DFT results

[DFT (PBEsol)] FeGaIn in Pmmm, spins alternating (100) planes: net magnetic moment = 0.00 μB per atom
[SevenNet-0 (machine-learned potential)] Pt3Ni3Zn2 in Pmmm: shear modulus (Hill average) = 47.74 GPa, Young's modulus (Hill average) = 132.6 GPa, Poisson's ratio (Hill average) = 0.388, longitudinal speed of sound in a polycrystal = 4.359 km/s, transverse speed of sound in a polycrystal = 1.863 km/s, elastic Debye temperature = 263.5 K
[DFT (r2SCAN)] Sc3FeN in Pm-3m: density = 4.033 g/cm³, mean distance to the nearest neighbour = 2.374 Å, lattice constant a = 4.385 Å, mean distance from the Fe site to its 12 nearest neighbours = 3.100 Å
[DFT (PBEsol)] Au₃Cr in #221, parallel magnetic moments: volume = 16.5 Å³ per atom
[DFT (r2SCAN)] AgCaCl₄ in #140: density = 3.294 g/cm³, mean distance to the nearest neighbour = 2.526 Å, lattice constant a = 6.783 Å, lattice constant c = 12.70 Å, mean distance from the Cl site to its first shell of neighbours = 2.455 Å
[HSE12s] MnPd8 in I4/mmm, spins alternating (110) planes: density of states within about 0.4 eV of the Fermi level = 0.542 states/eV per atom, largest spin moment on one atom = 4.529 μB
[MACE-MPA-0 (machine-learned potential)] SrInAlSe4 in P4/nbm: bulk modulus = 28 GPa
[PBEsol+DMFT] Ti6In2C in Fm-3m: largest lasting moment of a d shell in the paramagnet = 0.334 μB, largest instantaneous moment of a d shell = 1.651 μB, mass enhancement of the quasiparticles = 1.301
[MACE-MPA-0 (machine-learned potential)] Cu₂Pd₅Cr in #139 (remark: not the ground state): lowest optical phonon at the zone centre (negative if imaginary) = 99.70 cm⁻¹
[MS-PBEl] VTa₂ in #139: volume = 16.3 Å³ per atom
[LAK] hexagonal La₂O₃ in #164, under uniaxial strain of +2% in the [112̄0] direction: mean electron effective mass = 1.29 electron masses
[r2SCAN-L] ordered Sn₀.₅Si₀.₅P in #122: calculated band gap = 0.00 eV
[vdW-DF3-opt2] Ir₆NbTi₅ in #71 (remark: doubtful: it includes the strain energy of another functional's geometry): formation energy = -0.86 eV per atom
[DFT (r2SCAN)] CrWSi₄C₆ in #156, (0001)-plane biaxial strain: +1.6%: density of states within about 0.4 eV of the Fermi level = 0.186 states/eV per atom, spin polarisation near the Fermi level = 17.60 %, largest spin moment on one atom = 2.276 μB, energy relative to the unstrained cell = 8.873 meV/atom, mean in-plane stress, positive in tension = 7.972 GPa
[DFT (r2SCAN)] Ru₂Si in #225: bulk modulus = 236 GPa
[vdW-DF] HfRb₄Se₄ in #121, (001)-plane biaxial strain: +1.5%: calculated smallest direct gap = 1.714 eV
[DFT (PBEsol)] FeLaMg₂Ba in #123, P4/mmm-ordered: volume = 27.2 Å³ per atom
[DFT (PBEsol)] Al₈Au in #139, (100)-plane biaxial strain: +0.75%: volume = 16.3 Å³ per atom
[DFT (r2SCAN)] Pt₆Rh₂CoSc₃ in #12: density of states within about 0.4 eV of the Fermi level = 0.639 states/eV per atom, spin polarisation near the Fermi level = -9.77 %, largest spin moment on one atom = 2.164 μB
[DFT (PBEsol)] MgGeSbAs in #40, C2 ordering, 58% unlike pairs: formation energy = -0.06 eV per atom
[DFT-LDA] C₁₅H₇Cl₂N₄O₂ in #14, external pressure of 0.5 GPa: hole mass (harmonic mean over directions) = 1.104 m_e
[WC] In₂Mg₃Si₃ in #71: density of states within about 0.2 eV of the Fermi level = 0.363 states/eV per atom
[hybrid DFT (HSE06)] Pb2NbO4 in I4/mmm: density of states within about 0.2 eV of the Fermi level = 0.317 states/eV per atom
[DFT (r2SCAN)] HgCd₃S₂Se₂ in #160: volume = 27.4 Å³ per atom